First-principles data

* gaseous GaMe(SiMe3), name: methyl(trimethylsilyl)gallium: ωB97X-D3(BJ) net Hirshfeld charge on the Ga atom 0.20 e, net Hirshfeld charge on the Me ligand -0.17 e, Hirshfeld charge on the trimethylsilyl ligand -0.03 e, net Hirshfeld spin population at the Ga site 0.71, CH3 spin population (Hirshfeld) 0.09, Hirshfeld spin population on the trimethylsilyl ligand 0.20
* layered hexagonal (held flat) AlN with B on 8.33% of the cation sites, clamped to the wurtzite phase's (0001) plane at +1% biaxial strain, one quasi-random Al44B4N48 cell: r²SCAN+rVV10 Q_Bader(Al), mean 2.52 e, Q_Bader(B), mean 2.30 e, Q_Bader(N), mean -2.50 e
* ZnEt2 adsorbed on amorphous HfO2 with 6.7 OH per nm², molecular adsorbate, areal density 0.84 nm⁻²: r²SCAN+rVV10 (remark: one small patch, and a learned potential made the glass) net Bader charge of the adsorbate -0.04 e, vacuum level shift ΔE_vac due to adsorption 0.34 eV
* layer of Br adatoms on C54-TiSi2(131) with Si/Ti termination (lattice constants a < b < c), A = 1.11 nm²: rev-vdW-DF2 (remark: not checked against measurements) mean formation energy per adsorbate at 8.1 per nm², against Br2(g) -1.83 eV, mean formation energy per adsorbate at 9.0 per nm², against Br2(g) -1.65 eV
* two-atom system of uncharged C and Ir in free space, different orbitals for different spins, lowest state found: scalar-relativistic r²SCAN ⟨S^2⟩ at 1.1 Å separation 0.75, ⟨S^2⟩ at 1.2 Å separation 0.75, ⟨S^2⟩ at 1.3 Å separation 0.75, ⟨S^2⟩ at 1.4 Å separation 0.75
* Co(CO)2(NO) adsorbed on Al/Co-terminated CoAl(110): rev-vdW-DF2 shortest bond from adsorbate Co to surface Co 2.43 Å, d_min(Co–Al), adsorbate Co to surface Al 2.44 Å, d_min(C–Co), adsorbate C to surface Co 1.82 Å, Co-C bond length of the adsorbed species 1.98 Å, C-O bond length of the adsorbed species 1.18 Å, Co-N bond length of the adsorbed species 1.63 Å
* substitutional Cl at the O site in a-InGaZnO with In:Ga:Zn = 5:1:3, O position, pre-defect bond distances (Å): 1.99 (Zn), 2.08 (In), 2.12 (Zn), 2.19 (In), E_C − E_F = 0, ref. ½Cl2 and ½O2: DD-PBE0 (remark: a learned potential made the glass; not checked against measurements; one site in one model; may include the glass's own relaxation) formation energy in charge state +1 1.50 eV
* gaseous HfCl(NEtMe), name: chloro(ethylmethylamido)hafnium: ωB97M-V//ωB97X-D3(BJ) (remark: not checked against measurements; the spin-orbit correction may lower a closed shell slightly too much) IE_ad (rearranged cation structure) 6.25 eV
* 2×1-reconstructed Ge(100) with OH and H sharing each dimer and no alternation of the OH side along the row, reaction O-H* + Ti(OiPr)4 → O-Ti(OiPr)3* + iPrOH (first ligand exchange), surface supercell of 1.28 nm²: transition-state theory on ωB97M-V//r²SCAN+rVV10 (remark: r2SCAN+rVV10 missed its lab check on barriers; crowded by its periodic images; the products lie above the transition state) log10 k (s⁻¹) for barrier crossing from the adsorbed state, 100 °C 8.3, log10 k (s⁻¹) for barrier crossing from the adsorbed state, 200 °C 9.3, log10 k (s⁻¹) for barrier crossing from the adsorbed state, 300 °C 9.9, log10 k (s⁻¹) for barrier crossing from the adsorbed state, 400 °C 10.3
* gaseous W(SiMe3)F5, name: pentafluoro(trimethylsilyl)tungsten: ωB97X-D3(BJ) W–Si interatomic distance 2.577 Å, shortest central atom–ligand distance d(W–F) 1.851 Å, longest center-to-ligand W–F distance 1.879 Å, F-W-F bond angle (min.) 81 °, maximum F-W-F angle 161 °, smallest angle between W–F and W–Si bonds at the same W atom 75 °
* amorphous HfO2 on amorphous SiO2, O vacancy with added F (charge -1; 1.6 Å into the amorphous HfO2 from the interface; nearest its centre are F at 0.0 Å, Hf at 2.1 Å and Hf at 2.2 Å) in a stack: PBEsol on HSE06 geometries (remark: atoms' shifts narrowly missed their lab check; one small model of the interface; includes a wider rearrangement of the stack; atoms move off their sites) initial-state Hf 4f binding energy shift due to the defect, for a single atom 2.1 Å from the defect centre 0.07 eV, initial-state Hf 4f binding energy shift due to the defect, for a single atom 2.2 Å from the defect centre -0.20 eV, initial-state O 1s binding energy shift due to the defect, for a single atom 2.4 Å from the defect centre -0.40 eV, initial-state O 1s BE shift due to the defect for the atom with the lower of 2 distinct values 2.5 Å from its center -1.28 eV, initial-state O 1s core-electron binding energy shift (ΔCEBE) induced by the defect on one atom lying 2.5 Å from its centre, the higher in value of 2 classes at that radius -0.37 eV, initial-state O 1s binding energy shift due to the defect, for a single atom 2.6 Å from the defect centre -0.53 eV
* Sc-doped layered hexagonal GaN (25% of cation sites, layers held flat), Ga36Sc12N48 SQS supercell, one configuration, coherent with wurtzite (0001) at -2% biaxial strain: r²SCAN+rVV10 Q_Bader(Ga), mean 1.67 e, Q_Bader(Sc), mean 1.88 e, Q_Bader(N), mean -1.72 e
* a free-standing (001) film of 6 cation layers cut from brookite (Pbca) TiO2, indexed on a 9.2 × 5.4 × 5.1 Å cell, with 1 NH3 taken up on each face per 50 Å² cell: one-shot HSE06 on r²SCAN+rVV10 orbitals and geometries (remark: not checked against measurements; sensitive to the arrangement of H; the k-mesh can miss a band edge) mean IE of the two faces 6.96 eV
* gaseous BeS, name: beryllium monosulfide: binary-encounter-Bethe (BEB) theory on Hartree-Fock orbitals with an ωB97M-V threshold (remark: not checked against measurements) maximum total EI cross section 7.32 Å², electron kinetic energy at the ionisation cross-section peak (E_peak) 50 eV
* W(110) (clean surface), reaction Mo(NtBu)2(NMe2)2 → Mo(NtBu)(NMe2)2* + NtBu* (Mo(NtBu)2(NMe2)2 = bis(tert-butylimido)bis(dimethylamido)molybdenum) at a full inhibitor layer of (dimethylamino)trimethylsilane (bound by SiMe3(NMe2) → SiC5H14N* + ½ H2; 2.0 per nm²), supercell area of 1.48 nm²: optB88-vdW//r²SCAN+rVV10 (remark: not checked against measurements; from a constrained structure, not a true saddle; its electronic state is in doubt; the inhibitors move aside, over an unknown barrier) transition-state level, with the zero of energy at the separated reactants 4.93 eV, transition-state energy relative to the adsorbed state 5.88 eV, shift of the transition-state energy by the inhibitor, inhibited less uninhibited surface, each at its best site 9.42 eV
* Mo_i in amorphous GeO2, net charge 0, mean of the cells: r2SCAN meta-GGA (remark: not checked against measurements; a learned potential made the glass; an electronic state is unsure; a saddle is unconfirmed; a lower path may be missing; charge or spin leaves the guest in some cells) ΔE‡ for 10 Å migration from the lowest-energy site 6.99 eV
* nickel disilicide [Fm-3m], randomly distributed substitutional B on Si sites, concentration 18% on the silicon sublattice, 12.1 per 100 sites overall: DFT (PBEsol) smallest nearest-neighbour separation between boron atoms 1.89 Å, minimum B–Ni nearest-neighbor distance 1.96 Å, minimum B–Si nearest-neighbor distance 2.08 Å, smallest nearest-neighbour separation between nickel atoms 2.69 Å, minimum Ni–Si nearest-neighbor distance 2.16 Å, smallest nearest-neighbour separation between silicon atoms 2.47 Å
* InP (F-43m) with Bi on 6.25% of the P sites (1.2×10²¹ cm⁻³), periodic array of neutral dopants, at the undoped r2SCAN+rVV10 lattice, no spin-orbit coupling: r2SCAN meta-GGA (remark: not checked against measurements) impurity scattering potential for electrons (rms matrix element times cell volume) at q = 1.07 Å⁻¹ and 0.81 eV from the conduction band edge 28 eV Å³
* SbZr2 [I4/mmm], r2SCAN-optimized geometry: r²SCAN with spin–orbit coupling + Boltzmann transport with a constant mean free path (remark: the same calculation in r2SCAN missed its lab check; so anisotropic that a polycrystal's value can lie far from the mean) 1/(e·abs(mean R_H)) at 295 K 1.91 ×10²² cm⁻³, μ_H/λ at 295 K (mean free path λ in nm) 1.87 cm²/(V s)
* elemental silicon [Fd-3m], ordered alloy with C substituting for 1 of 32 Si atoms, neutral Si31C supercell, space group I-43m, uniaxial tension along [111], all other stress components relaxed: r2SCAN meta-GGA (remark: past the peak, where the crystal may have given way) lateral strain ε_lat normal to the plane containing the load axis and [1-10] at 13.1% longitudinal tensile strain -1.4 %
* a-InGaZnO4 (low density, 5.24 g/cc), O atom (bonded to 2 In and 2 Ga; 2.77 Å from the defect) at an O vacancy holding one H (charge -1; as H on metal; the missing O was bonded to 2 Ga and 1 Zn; nearest metals Ga at 2.0 Å, Ga at 2.2 Å, In at 2.6 Å, Zn at 2.6 Å and Ga at 3.3 Å): LAK on r²SCAN geometries (remark: such values missed their lab check; a learned potential made the glass; it may ionize in a larger cell; metals trap two of the electrons, and in HSE06 such forms are almost never as stable as charge +1) electric quadrupole coupling constant C_Q of the O-17 nucleus 2.21 MHz
* the gas-phase reaction Be(OEt)2 → Be(OH)(OEt) + C2H4: ωB97M(2)//PBE0-D3(BJ) (remark: not checked against measurements) reaction enthalpy at 298 K 51.2 kJ mol⁻¹
* tantalum heminitride [P-31m], H_i, a further low-energy site, H surrounded by 6 Ta and 2 N, offset 2.14 Å from the closest undisplaced Ta position: r2SCAN meta-GGA (remark: rough, from a coarse k-mesh) relaxation volume 1.0 Å³
* BRh6Sn4 [P63/mmc], r2SCAN-optimized geometry: r²SCAN with spin–orbit coupling + Boltzmann transport with a constant mean free path (remark: not checked against measurements) [ρ(B) − ρ(0)]/ρ(0) (orbital, B ⊥ J, mean of three axes, Bλ = 100 T nm) 2.1 %, [ρ(B) − ρ(0)]/ρ(0) (orbital, B ⊥ J, mean of three axes, Bλ = 1000 T nm) 61 %, ordinary (orbital) longitudinal magnetoresistance averaged over three axes at a field–mean-free-path product of 100 T nm 0.45 %, ordinary (orbital) longitudinal magnetoresistance averaged over three axes at a field–mean-free-path product of 1000 T nm 12 %
* unsupported 8-cation-layer (101) slab cleaved from ferroelectric o-ZrO2 (Pca21), polar along c, each face carrying 3 NH3 per 37 Å² surface cell: one-shot HSE06 on r²SCAN+rVV10 orbitals and geometries (remark: not checked against measurements; it may have no barrier to the lower form; sensitive to the arrangement of H; only metastable; the k-mesh can miss a band edge) χ (bulk CBM, P⁺ surface) -0.67 eV, bulk-referenced electron affinity (negative polarization face) 1.20 eV
* amorphous In-Ga oxide (In:Ga = 3:1), O atom (of those within 4 Å) whose 1s level changes most at interstitial H (charge -1): r²SCAN ΔSCF (remark: not checked against measurements; a learned potential made the glass; without the cell's charged background, about 0.2 eV higher per unit of positive charge; some sites aren't minima in HSE06; some sites include a lasting rearrangement of the glass; most sites probably have a lower form) ΔE_B(O 1s) relative to the O average in the defect-free film (mean of 16 sites) -0.38 eV, minimum ΔE_B(O 1s) over 16 sites, referenced to the mean for O in the defect-free film -0.98 eV, O 1s core-level binding energy shift relative to the O average in the defect-free film (maximum over 16 sites) 0.34 eV, average O 1s BE shift for the 5 sites with 2 In and 1 Ga nearest neighbors (vs. the O mean in the defect-free film) -0.33 eV, avg. ΔBE(O 1s) (3 sites bonded to 3 In, vs. mean O BE of the defect-free film) -0.79 eV, avg. ΔBE(O 1s) (4 sites bonded to 4 In, vs. mean O BE of the defect-free film) -0.56 eV
* the reaction SiF2I2* → SiF2I* + I* on Si-terminated tetragonal MoSi2(112): RPBE//rev-vdW-DF2 (remark: not checked against measurements) surface reaction energy ΔE, each adsorbate in its own cell -1.51 eV
* the bcc Mo(001) / Ru-terminated CsCl-type RuAl(001) junction, listed from the bottom up, strained by up to 2.8%, close-packed rows parallel: r2SCAN meta-GGA (remark: an idealized interface) vertical spacing between the top Mo plane and the bottom RuAl plane 1.48 Å, minimum Mo–Al distance across the lower Mo/upper RuAl interface 3.10 Å, minimum Mo–Ru distance across the lower Mo/upper RuAl interface 2.63 Å
* SiGe (F-43m) with In on 6.25% of the Ge sites (1.5×10²¹ cm⁻³), ordered alloy, periodic array of neutral dopants, at the undoped r2SCAN lattice: r2SCAN meta-GGA (remark: the same calculation in HSE06 missed its lab check) spin-orbit correction to the optical mass of the rigid-band host at equal hole concentration 5 %
* Gd- and F-doped o-ZrO2 (Pca2₁), Gd on 12.5% of cation sites and F on 6.25% of anion sites, zero external stress, random alloy modelled by one Zr28Gd4O60F4 SQS: DFT-LDA (remark: not checked against measurements) a 5.246 Å, lattice constant b 5.064 Å, lattice constant c 5.096 Å
* β-trisilicon tetranitride, Zr_Si, global-minimum configuration found for each charge state: r2SCAN meta-GGA (remark: the supercell may bias an open shell's anisotropy; not checked against measurements) P_min (q = -1, E_F at VBM), lowest principal value of the elastic dipole tensor P_ij (P > 0 for expansion) 14.3 eV, elastic dipole tensor, middle principal component, q = -1, E_F at VBM, positive if the defect expands the lattice 26.3 eV, maximum principal elastic dipole, charge -1, E_F − E_VBM = 0 (positive for expansion) 29.4 eV
* monoclinic gallia, Cr_Ga, charge 0, spin 3/2, on the Ga site with 6 O at a mean 2.00 Å, about Cs symmetry, nucleus: Ga with 6 O at 1.94 to 2.08 Å, 3.08 Å from the atom with the most spin, mean of 2 alike: HSE06 hybrid DFT (remark: the isotropic part lacks core polarization) ⁶⁹Ga isotropic hyperfine coupling 15.7 MHz, b(⁶⁹Ga) (axial hf term, A∥ = a + 2b) 0.86 MHz